{"formula": "Si solute at the (112̄3)[11̄00] symmetrical tilt grain boundary in hcp Ru", "case": "1 solute atom per 0.83 nm²", "xc": "DFT (PBEsol)", "remark": "the same calculation in r2SCAN missed its lab check", "minimum segregation energy over all sites, relative to a substitutional site in bulk Ru (negative if bound) [eV]": -1.06}